Calculated properties

According to RPBE//rev-vdW-DF2, the decomposition of surface-bound CHOH to surface-bound COH and hydrogen adatom on Rh(211) (remark: no saddle, as the path falls straight to the products) has an Ea along the proposed path (from the adsorbed reactant) of 0.50 eV.
According to RPBE//rev-vdW-DF2, the bond-breaking step IrF6* → IrF5* + F* on aluminum-precovered iridium (111), 11.6 Al nm⁻² (slab cell with a surface area of 1.03 nm²) (remark: the surface itself rearranges; an adsorbed state may be short-lived; it may split as it lands; the search may have missed a lower arrangement of the layer; no saddle was found on the path; further bonds break past the saddle) has an Ea along the proposed path (from the adsorbed reactant) of 0.00 eV.
At the r²SCAN+rVV10//rev-vdW-DF2 level, the reaction Ru(dmbd)(CO)* → Ru(CO)* + dmbd* on Ru(10-11) (dmbd: 2,3-dimethylbutadiene) (remark: the same calculation in rev-vdW-DF2 missed its lab check; close to its periodic image, so may depend on the cell's size; a much lower path may exist; no saddle, and the path may rise further) shows an Ea along the proposed path (from the adsorbed reactant) of 1.15 eV.
At the RPBE//rev-vdW-DF2 level, cleavage of hydrogen from surface-bound SiHBr3, with SiBr3 and H both staying adsorbed, on C54-TiSi2(111) terminated by silicon (remark: no saddle, as the path falls straight to the products; the reactant is unbound in this method, so this means little) shows an Ea along the proposed path (from the adsorbed reactant) of 0.19 eV.
At the optB88-vdW//rev-vdW-DF2 level, the reaction MoF6* → MoF5* + F* on Mo(110) precovered with 10.7 H per nm² (1.12 nm² cell) (remark: the same calculation in rev-vdW-DF2 missed its lab check on clean surfaces' barriers; a bond is so stretched that an adsorbate may be little more than its pieces; an adsorbed state may be short-lived; a ligand has nearly left the adsorbed molecule; the barrier may be too low, as DFT didn't follow the whole path; no saddle was found on the path) shows an Ea along the proposed path (from the adsorbed reactant) of 0.02 eV.
According to optB88-vdW//rev-vdW-DF2, the reaction Al(N(CH3)2)(C2H5)2* → Al(N(CH3)2)(C2H5)* + C2H5* on Al-terminated Al3Ta(110) (remark: the same calculation in rev-vdW-DF2 missed its lab check; no saddle was found on the path) has an Ea along the proposed path (from the adsorbed reactant) of 0.15 eV and a maximum energy along the proposed reaction path, relative to the gas-phase reactant of -1.95 eV.
At the RPBE//rev-vdW-DF2 level, SiHF2(ads) → SiF2(ads) + H(ads) on Si-terminated tetragonal MoSi2(112) (remark: no saddle, as the path falls straight to the products) shows an Ea along the proposed path (from the adsorbed reactant) of 0.60 eV.
At the RPBE//rev-vdW-DF2 level, the reaction Al(CH3CH(CH2)CH3)2(EtCp)* → Al(CH3CH(CH2)CH3)2* + (EtCp)* on Al/Ir-terminated IrAl(110) (remark: no saddle was found on the path) shows an Ea along the proposed path (from the adsorbed reactant) of 0.10 eV and a maximum energy along the proposed reaction path, relative to the gas-phase reactant of -0.41 eV.
At the r²SCAN+rVV10//rev-vdW-DF2 level, the reaction AlH2(Cp)* → AlH2* + (Cp)* on Al/Ni-terminated NiAl(110) (remark: the same calculation in rev-vdW-DF2 missed its lab check; no saddle was found on the path) shows an Ea along the proposed path (from the adsorbed reactant) of 0.66 eV and a maximum energy along the proposed reaction path, relative to the gas-phase reactant of -1.86 eV.
According to optB88-vdW//rev-vdW-DF2, the reaction AlH3(N(CH3)3)* → AlH3* + N(CH3)3* on Al-terminated θ-CuAl2(001) precovered with 8.2 Cl per nm² (slab cell with a surface area of 1.46 nm²) (remark: the same calculation in rev-vdW-DF2 missed its lab check on clean surfaces' barriers; the surface itself rearranges; no saddle, and the path may rise further) has an Ea along the proposed path (from the adsorbed reactant) of 1.52 eV.
According to rev-vdW-DF2, I atom transfer from adsorbed Al(CH3)2I to the Al-terminated Al3Ti(110) surface, leaving Al(CH3)2* (remark: this method missed its lab check; an adsorbate has partly split; no saddle, as the path falls straight to the products; further bonds break past the saddle; the top lies below the separated reactants or products) has an Ea along the proposed path (from the adsorbed reactant) of -0.04 eV.
According to optB88-vdW//rev-vdW-DF2, the reaction AlCl2F* → AlCl2* + F* on Al/Co-terminated CoAl(110) (remark: the same calculation in rev-vdW-DF2 missed its lab check; no saddle was found on the path; the top lies below the separated reactants or products) has an Ea along the proposed path (from the adsorbed reactant) of 0.61 eV and a maximum energy along the proposed reaction path, relative to the gas-phase reactant of -1.44 eV.
According to optB88-vdW//rev-vdW-DF2, the reaction Ru(Me-amd)2(CO)2* → Ru(CH3NC(CH3)NCH2)(Me-amd)(CO)2* + H* on Ru/Si-terminated CsCl-type RuSi(110) (Me-amd: N,N'-dimethylacetamidinate) (remark: the same calculation in rev-vdW-DF2 missed its lab check; no saddle, and the path may rise further) has an Ea along the proposed path (from the adsorbed reactant) of 0.59 eV and a maximum energy along the proposed reaction path, relative to the gas-phase reactant of -0.52 eV.
According to optB88-vdW//rev-vdW-DF2, the reaction SiF2* → SiF* + F* on Ni/Si-terminated NiSi(111) (remark: the same calculation in rev-vdW-DF2 missed its lab check; the surface itself rearranges; no saddle, as the path falls straight to the products) has an Ea along the proposed path (from the adsorbed reactant) of 0.48 eV and a maximum energy along the proposed reaction path, relative to the gas-phase reactant of -1.60 eV.
According to RPBE//rev-vdW-DF2, the reaction Ta(NH2)Cl3* → Ta(NH2)Cl2* + Cl* on N-terminated ε-TaN(10-11) (remark: no saddle was found on the path) has an Ea along the proposed path (from the adsorbed reactant) of 0.00 eV.
At the r²SCAN+rVV10//rev-vdW-DF2 level, AlH(CH3)2Br(a) → AlH(CH3)2(a) + Br(a) on Al3Sc(111)-Al/Sc (remark: the same calculation in rev-vdW-DF2 missed its lab check; no saddle, as the path falls straight to the products; the top lies below the separated reactants or products) shows an Ea along the proposed path (from the adsorbed reactant) of -0.05 eV.
At the RPBE//rev-vdW-DF2 level, CoF2(a) → CoF(a) + F(a) on CoSi(100)-Co/Si (remark: no saddle, as the path falls straight to the products; the top lies below the separated reactants or products) shows an Ea along the proposed path (from the adsorbed reactant) of -0.04 eV.